BeGeAsP (No. 9), point defect Si_P by a hydrogen-like model (on r2SCAN's band mass) (remark: a hydrogen-like estimate) -> ionisation energy of the defect's deepest level with respect to the closer band edge 0.04 eV, dopant acceptor ionisation energy from the valence-band edge 0.04 eV
In2Te5(I), point defect H_i by r2SCAN+rVV10, against HSE06's band edges -> ionisation energy of the defect's deepest level with respect to the closer band edge 0.43 eV, donor CTL below the CB minimum 0.43 eV, acceptor energy level E_A measured from the top of the valence band 0.90 eV, formation energy of interstitial H⁺ with the Fermi level at the valence band maximum 0.82 eV
Mg2CdSeS2 (No. 36), point defect H_i by r2SCAN+rVV10, against HSE06's band edges -> ionisation energy of the defect's deepest level with respect to the closer band edge 1.19 eV, donor CTL below the CB minimum 1.19 eV, acceptor energy level E_A measured from the top of the valence band 2.25 eV, formation energy of interstitial H⁺ with the Fermi level at the valence band maximum -0.03 eV
Sr3Ga3SbSi2O14 (P321), interstitial Ga by r2SCAN, against HSE06's band edges -> ionisation energy of the defect's deepest level with respect to the closer band edge 2.41 eV
tri-alpha-PbO2-type ZnTa2O6, point defect Mg_i by r2SCAN, against HSE06's band edges -> ionisation energy of the defect's deepest level with respect to the closer band edge 0.41 eV
Ba3ScBi3 (Cmce), Cu on Sc's site by r2SCAN+rVV10, against HSE06's band edges -> ionisation energy of the defect's deepest level with respect to the closer band edge 0.57 eV
α-GaN, point defect C_N by r2SCAN, against HSE06's band edges -> ionisation energy of the defect's deepest level with respect to the closer band edge 0.98 eV, C acceptor transition level relative to the VBM 0.98 eV
ordered InAs0.75P0.25 (No. 25), point defect Ga_i by r2SCAN+rVV10, against HSE06's band edges -> ionisation energy of the defect's deepest level with respect to the closer band edge 0.24 eV